Crystal; Symmetry; System; Method; Remark; Result
BN; F-43m; interstitial B, net spin 0 μB at charge +1 and 1 μB at charge 0, in a metastable form at charge +1; r2SCAN; this method missed its lab check; "(0/+) thermodynamic transition level above the valence band edge 2.05 eV; (0/+) thermodynamic transition level below the conduction band edge 2.94 eV"
aluminium nitride (AlN); -; (O_N + Sc_Al) complex, charge 0, spin 1/2, about C1 symmetry, nucleus: Sc with 3 N at 2.02 to 2.13 Å and 1 O at 2.14 Å, part of the defect and with the most spin; HSE06; not checked against measurements; "scandium-45 quadrupole coupling constant (QCC) 22.9 MHz; quadrupole asymmetry parameter 0.53"
a-In–Ga–Zn–O with cation ratio In:Ga:Zn = 3:2:1; -; In atom (bonded to 5 O at 2.01 to 2.35 Å), pristine, quenched model 4; LAK on r²SCAN geometries; "such values missed their lab check, which had only other elements; a learned potential made the glass"; nuclear quadrupole interaction constant C_Q(¹¹⁵In) 87 MHz
clean GaP(001)-(2×4), heterodimer-terminated; -; "reaction Zn(C2H5)2(g) → ZnC2H5* + C2H5* (dissociative adsorption; ZnC2H5 goes to the P atom and C2H5 to the Ga atom) at the two atoms of one dimer (bare Ga and bare P), computational cell spanning 2.36 nm^2"; r²SCAN+rVV10; its k-points omit Γ, so the gap may be too wide; "highest occupied orbital energy E_HOMO of the unreacted slab (vacuum level at zero) -4.89 eV; E_LUMO − E_vac of the slab before reaction -3.41 eV"
indium gallium oxide (amorphous, 1 In per 1 Ga); -; "O atom (bonded to 3 In and 1 Ga; to 2 In and 1 Ga without the defect; 3.66 Å from the defect) at an O vacancy holding one H (charge -1; as H on metal; the missing O was bonded to 1 In and 2 Ga; nearest metals Ga at 2.0 Å, Ga at 2.2 Å, In at 2.3 Å, In at 2.8 Å and In at 3.5 Å)"; r2SCAN; "not checked against measurements; a learned potential made the glass; metals trap two of the electrons, and in HSE06 such forms are almost never as stable as charge +1; includes a lasting rearrangement of the glass; without the cell's charged background, about 0.2 eV higher per unit of positive charge; with the core hole its sign may differ"; "ΔE_B(O 1s, initial state) with respect to the pristine-film O average 0.21 eV; defect-induced initial-state shift in the O 1s binding energy of the same atom 0.34 eV"
reaction Al(C2H5)2(EtCp)* → Al(C2H5)(EtCp)* + C2H5* on Al/Ru-terminated RuAl(110); -; -; RPBE//rev-vdW-DF2; "this method puts whole depositions too far uphill; an adsorbate's ring lies on the surface, and has nearly left its metal"; ΔE_rxn (species adsorbed separately) -0.42 eV
adlayer of N(CH₃)₂ on the Al-terminated (100) surface of NiAl; -; periodic surface cell of 1.0 square nanometres; r²SCAN+rVV10//rev-vdW-DF2; "not checked against measurements; a forced packing, past saturation"; average formation energy ΔE_form per adsorbed species at 7.0 adsorbates/nm², with gaseous CH₄, NH₃ and H₂ as references 1.91 eV
gas-phase dissociative ionization e⁻ + Ni(CO)2(NCMe) → Ni(CO)2 + MeCN⁺ + 2 e⁻; -; NCMe: acetonitrile; PBE0-D3(BJ)//ωB97X-D3(BJ); not checked against measurements; thermodynamic threshold energy at 0 K 12.84 eV
Bi substituted at the Ta position in non-crystalline TaN; -; mean value over the sites sampled; r2SCAN; "not checked against measurements; a learned potential made the glass; some hops differ from the host atom's; only 1 site gave a value; sites were chosen for an easy hop of the host's atom"; binding energy to a neighboring Ta vacancy (positive = attractive) 0.97 eV
gaseous Fe(CO)4(N2)⁻; -; doublet, in loosely held pieces, anion of: tetracarbonyl(dinitrogen)iron; ωB97X-D3(BJ); -; zero-point vibrational energy 1.060 eV
Sr (single atom) / free-standing pristine 1L 1T-HfS₂; -; relaxed adsorption geometry; r²SCAN+rVV10; the spin state depends on the k-mesh; "Hirshfeld spin population of Sr, N↑ − N↓ 0.03 μ_B; total spin moment M_tot 2 μ_B"
interstitial O in amorphous In-Zn oxide (In:Zn = 5:1); -; -; DD-PBE0; "a learned potential made the glass; not checked against measurements; it may sooner change its charge at most sites; a lower hop is often missed"; "standard deviation over sites of the lowest single-hop barrier (charge -2, the spare oxide ion moves on) 0.33 eV; standard deviation over sites of the lowest single-hop barrier (charge 0, the O-O bond passes to another pair of O) 0.20 eV"
shorted capacitor of tetragonal (P4mm) BaTiO3 (001) on SrO-ended SrRuO3(001) and under TiN(001); -; 17 cation planes thick, ending in TiO2, cubic perovskite SrRuO3 and rock-salt TiN strained to fit the film, abrupt single-domain model, polarized away from the top interface, at the interface that the polarization points toward; r²SCAN+rVV10; "not checked against measurements; the top electrode is strained by up to 6.1%"; "d(outermost film cations–first electrode plane) 1.87 Å; vertical buckling in the electrode's terminating layer at the interface 0.13 Å; areal charge density σ of the nearer electrode half from Bader analysis 0.19 e/nm²; avg. Bader charge, outermost film O -1.32 e; maximum O–cation rumpling at the film's termination (positive for O outward) -0.10 Å"
TiN(001)/m-ZrO₂(010)/TiN(001) stack with 5.5 extra O atoms per nm²; -; "O atom (bonded to 1 Mg at 2.06 Å and 3 Zr at 2.10 to 2.30 Å; bonded to the added Mg; 4.4 Å into the monoclinic ZrO2(010) from the electrode's outer plane) at Mg on Zr's site (3.2 Å into the monoclinic ZrO2(010) from the electrode's outer plane) in a stack"; PBEsol ΔSCF on r²SCAN geometries; "atoms' shifts narrowly missed their lab check; one small model of the interface; includes a wider rearrangement of the stack"; "E_B(O 1s, with defect) − E_B(O 1s, same atom without defect) -0.19 eV; initial-state part of the defect-induced O 1s BE shift (same atom, with vs. without the defect) -0.35 eV; final-state component of the O 1s CLS vs. the same atom in the defect-free cell 0.16 eV"
a-In–Ga–Zn–O with cation ratio In:Ga:Zn = 2:1:3; -; "O atom (bonded to 2 In and 1 Ga; 3.14 Å from the defect) at interstitial H (charge +1; as a hydroxyl; nearest metals In at 2.5 Å, In at 2.7 Å, In at 2.8 Å, Zn at 2.9 Å and Zn at 3.1 Å)"; r2SCAN; "such values missed their lab check; a learned potential made the glass"; "¹⁷O quadrupole coupling C_Q (eQV_zz/h) 5.48 MHz; η (EFG) 0.51"
GB diffusion of Ta in bcc Mo (along the Σ5(310)[001] STGB); -; -; RPBE; the same calculation in r2SCAN missed its lab check; "energy of substitutional Ta relative to the lowest-energy Ta configuration there 0.00 eV; energy of the Ta–vacancy pair on the Mo lattice sites above the Ta ground-state configuration there 1.56 eV; Ta interstitial(cy) energy relative to the Ta ground-state configuration there 1.91 eV"